Calculated properties

VW2GeSi5 (space group I4mm), (110) surface, 6.8 Å film
functional: HSE06
remark: doubtful: it includes the strain energy of another functional's geometry
surface energy γ: 2.44 J/m²